vanadium monoxide [P4/nmm, tetragonal], (001) surface, 8.9 Å film
functional: LDA+SOC
remark: doubtful: it includes the strain energy of another functional's geometry
specific surface energy: 0.82 J/m2

Hf3Pt2PdZnIn2 [Amm2, orthorhombic], (010) surface, 6.4 Å film
functional: DFT-PBEsol
specific surface energy: 1.85 J/m2